r²SCAN with a full core hole gives an O atom (neighbours Zn at 1.89 Å (which has 4 O), Zn at 1.90 Å (4 O), Zn at 1.99 Å (4 O), Zn at 2.10 Å (5 O)) in amorphous InGaZnO4 (cooled at 270 K/ps) (defect-free, quenched sample 6, 1 eV broadening, energy scale calibrated to ZnO's measured peak) (remark: not checked against measurements; a learned potential made the glass) an O K-edge XANES peak height (absolute cross section, peak 1 of 3) of 0.77 Mb, an O K-edge XAS intensity at the top of peak 2 of 3 (as a cross section) of 1.08 Mb and an O K-edge XANES intensity at the top of peak 3 of 3 (as a cross section) of 0.52 Mb.